First-principles data

tetragonal TaO2(100)/hexagonal Hf(0001) interface by r2SCAN+rVV10 -> work of separation W_sep 3.32 J/m², shortest distance across the interface 1.97 Å, CPD 0.24 eV
β′-TaRu(101)/fcc Pd(110) interface by r2SCAN+rVV10 -> work of separation W_sep 4.80 J/m², shortest distance across the interface 2.41 Å, CPD -0.31 eV
a-Ti0.8Ta0.2O2.1 on 4H-SiC by r2SCAN with hybrid band edges (remark: a learned potential made the glass) -> ΔEv (barrier for holes from the semiconductor into the insulator) 1.935 eV
bilayer with PtTeSe on top of HfS2 by r2SCAN+rVV10 with HSE06 band edges -> conduction-band edge of the top layer above that of the bottom layer 0.317 eV
cubic HfN(100)/monoclinic TaON(11-1) by r2SCAN+rVV10 with HSE06 band edges (remark: this method failed a lab check: a barrier's change between two metals on one substrate) -> φBn 0.13 eV, φBp 2.94 eV
I4/mcm Mo5Si3(100) on Pmn21 AgCd2GaS4(100) by r2SCAN+rVV10 -> shortest distance across the interface 2.41 Å, interface dipole Δ -0.33 eV
tetragonal CuGaSe2(110)/half-Heusler YNiSb(110) interface by r2SCAN+rVV10 -> work of separation W_sep 1.31 J/m², shortest distance across the interface 2.28 Å, interface dipole Δ 1.20 eV
rock-salt LaBi(100)/cubic Rb2TeCl6(100) interface by r2SCAN+rVV10 -> shortest distance across the interface 2.75 Å, interface dipole Δ 0.49 eV